compound; system; method; effective coordination number around Y; average length of bonds to Y [angstrom]; effective coordination number around Zr; average length of bonds to Zr [angstrom]; effective coordination number around Ta; average length of bonds to Ta [angstrom]
polar orthorhombic ZrO₂ (space group Pca2_1) with 3.12% of the cations replaced by Y and 3.12% by Ta; zero pressure, one Zr₃₀YTaO₆₄ SQS; r2SCAN+rVV10; 6.8; 2.262; 6.7; 2.146; 6.5; 2.045